First-principles data

| Compound | Space group | Case | Theory | Remark | Result | experiment |
|---|---|---|---|---|---|---|
| Hf2RuAu6 | C2/m | (001)-oriented surface, 18.5 Å thick layer | r²SCAN+SOC | doubtful: it includes the strain energy of another functional's geometry | surface energy 1.54 J/m² | - |
| ZrPtGe | P63mc | aluminum atom occupying a germanium lattice site, 1 of 12 replaced | GGA-PBEsol | - | density of electronic states g(E) within roughly 0.4 eV on either side of the Fermi level 0.220 states/eV per atom | - |
| beta-boron oxide | Cmc21 | - | HISS | - | calculated band gap 11.77 eV | B2O3 (amorphous): optical gap 7.2 eV |
| NiCu2Zn3 | P-3m1 | - | r²SCAN | - | ΔHf -0.14 eV atom⁻¹ | - |
| Ta3W3Al2 | R32 | - | GGA-PBEsol | - | ΔHf -0.11 eV atom⁻¹ | - |
| V5Mo4 | I4/mmm | (110)-oriented surface, 19.3 Å thick layer | r²SCAN | - | density of electronic states g(E) within roughly 0.2 eV on either side of the Fermi level 0.923 states/eV per atom | - |
| Pd8Ga2Ge | Immm | - | HSE | - | density of electronic states g(E) within roughly 0.4 eV on either side of the Fermi level 0.286 states/eV per atom | - |
| In2GaAl3Sb6 | Pm | neutral antimony monovacancy (site 5 of 6), 24-atom supercell, elemental reference states | r²SCAN+rVV10 | doubtful: it includes the strain energy of another functional's geometry | E_form 3.01 eV | - |